| crystal | space group | system | functional | cell volume per atom [Å³ per atom] |
|---|---|---|---|---|
| 4H-AlN | P6$_3$mc | - | DFT-r2SCAN | 10.4 |
| Cu$_2$ZnSn$_{0.875}$Ge$_{0.125}$S$_4$ | I$\bar{4}$ | random substitutional alloy | DFT-r2SCAN | 19.7 |